Task: estimate the HSE06 result for cesium copper palladium chloride (Cs2CuPdCl6) (I4/mmm, No. 139).
Answer: size of the largest magnetic moment inside any palladium atomic sphere 0.55 μ_B

Task: estimate the r2SCAN result for SrCuZn3 (Cmcm).
Answer: absolute value of eQV_zz/h at the copper nucleus 9.44 MHz and max. NQR freq. (Cu) 4.92 MHz

Q: What does r2SCAN give for intermetallic LaPtCuSn2 (P2_1/m, No. 11)?
A: The density of states at the Fermi energy is 0.42 per eV per atom.

Q: What does r2SCAN give for lanthanum palladium phosphide (LaPd3P) (Aea2, No. 41)?
A: The La 5d electron count per atom (filled states) is 1.9, the band center ε_5d − EF of occupied La states is -2.99 eV, the La 4f electron count per atom (filled states) is 0.2, the band center ε_4f − EF of occupied La states is -2.53 eV, the Pd 4d electron count per atom (filled states) is 9.2 and the band center ε_4d − EF of occupied Pd states is -3.30 eV.

Q: What does r2SCAN give for intermetallic TiNbNi2 (P4/mmm, No. 123)?
A: The interband part of Im ε(ω) at a photon energy of 3 eV is 23 and the interband part of Im ε(ω) at a photon energy of 5 eV is 14.

Q: What does r2SCAN give for intermetallic CaPd3Sn (Cmcm, No. 63)?
A: The average volume per atom is 19.5 A^3/atom.

Q: What does r²SCAN+rVV10 give for C20H8NiS12 (P-1, No. 2)?
A: The mean atoms-in-molecules (AIM) charge on Ni is 0.58 e, the mean atoms-in-molecules (AIM) charge on C is -0.17 e, the mean atoms-in-molecules (AIM) charge on H is 0.06 e and the mean atoms-in-molecules (AIM) charge on S is 0.20 e.

Task: estimate the r²SCAN+rVV10 result for rubidium thallium holmium bromide (RbTl2HoBr6) (R3, No. 146).
Answer: electron DOS effective mass 3.9 m_e, effective density of states in the conduction band at room temperature 2e+20 per cm³, spacing of the two lowest CBs 0.16 eV, effective mass (holes) 3.8 m_e, mdh* 4.4 m_e and effective density of states in the valence band at room temperature 2.3e+20 per cm³